First-principles data

polar orthorhombic (Pca21) HfO2 with Mg on 3.12% of the cation sites and compensating vacancies on 1.56% of the O sites, (001) film at -2% biaxial strain, one quasi-random Hf31MgO63 cell, uniform polarization reversal with oxygen crossing the cation planes, through Pbcm | r²SCAN+rVV10 | volume per cation site at the transition state: 32.07 Å³ | calculated bandgap (at the transition state): 4.01 eV